DFT results

Task: estimate the RPBE result for regular Ga-O bond near the a-Al₂O₃/a-InGaZnO₄ interface (2.3 Å into the amorphous InGaZnO4 from interface 1, total charge 0, reaction: among the atoms of Ga-O + HF, a step that breaks Ga-O and O-H and forms O-H) (remark: one path at one site in one model; a more direct path may be much lower; not checked against measurements).
Answer: E_TS − E(site⁰) − E(HF, gas) 0.94 eV

Task: estimate the HISS result for regular Zn-O bond near the a-HfO₂/a-InGaZn₄O₇ interface (0.2 Å into the amorphous HfO2 from interface 1, total charge 0, reaction: among the atoms of Zn-O + HF, a step that breaks Zn-O, Zn-O, Hf-O, Hf-F, Hf-O, Hf-O, Hf-F, Hf-O and O-H and forms Ga-O, Hf-O, Hf-O, Hf-O, Hf-F, Hf-F and O-H) (remark: one path at one site in one model; a more direct path may be much lower; not checked against measurements).
Answer: E_TS − E(site⁰) − E(HF, gas) 0.52 eV

Task: estimate the r2SCAN meta-GGA result for a regular Ge-O bond near the interface of GeO2 on Ge(001) (1.4 Å into the amorphous GeO2 from interface 1, total charge 0, reaction: Ge-O + HF → Ge-F + H-O) (remark: one path at one site in one model; may include a change elsewhere in the stack; the bonds that change differ from those named; more than one step, with one saddle converged; not checked against measurements).
Answer: E_TS − E(site⁰) − E(HF, gas) 0.20 eV

Task: estimate the HISS result for regular Si-Si bond near the Si₄O₅N₂/Si(001) interface (0.1 Å into the amorphous Si4O5N2 from interface 2, total charge 0, reaction: Si-Si + HF → Si-F + H-Si) (remark: one path at one site in one model; not checked against measurements).
Answer: E_TS − E(site⁰) − E(HF, gas) 1.98 eV and E_FS relative to neutral site + HF(g) 0.68 eV

Q: What does RPBE give for near-interface oxygen vacancy in a-SiO₂/a-InGaZnO₄ (5.9 Å into the amorphous SiO2 from interface 2, total charge 0, reaction: Si-Si + HF → Si-F + H-Si) (remark: one path at one site in one model; may include a change elsewhere in the stack; not checked against measurements)?
A: The E_TS − E(site⁰) − E(HF, gas) is 1.85 eV and the E_FS relative to neutral site + HF(g) is 0.23 eV.

Task: estimate the HISS result for an O vacancy near the interface of HfO₂ on SiO₂ on Si(001) (0.3 Å into the Si from interface 1, the upper (001) face of Si against SiO2, total charge 0, reaction: Si-Si + HF → Si-F + H-Si) (remark: one path at one site in one model; more than one step, with one saddle converged; not checked against measurements).
Answer: E_TS − E(site⁰) − E(HF, gas) 1.74 eV

Task: estimate the r2SCAN meta-GGA result for a regular Si-O bond near the interface of orthorhombic Hf0.5Zr0.5O2(100) on amorphous SiO2 (0.6 Å into the amorphous SiO2 from interface 1, total charge 0, reaction: among the atoms of Si-O + HF, a step that breaks Hf-O, Hf-O, Si-O, Si-F and O-H and forms Hf-O, Hf-O, Si-F, Si-O and O-H) (remark: one path at one site in one model; a more direct path may be much lower; may include a change elsewhere in the stack; more than one step, with one saddle converged; not checked against measurements).
Answer: E_TS − E(site⁰) − E(HF, gas) 1.04 eV

Q: What does RPBE give for regular In-O bond near the a-Al₂O₃/a-InGaZn₄O₇ interface (2.0 Å into the amorphous InGaZn4O7 from interface 2, total charge 0, reaction: among the atoms of In-O + HF, a step that breaks In-O, Zn-F, Zn-O, Zn-O, O-H and Al-O and forms In-F, Zn-O, Zn-O, Zn-F, O-Al, Al-O and O-H) (remark: one path at one site in one model; a more direct path may be much lower; not checked against measurements)?
A: The E_TS − E(site⁰) − E(HF, gas) is 1.18 eV.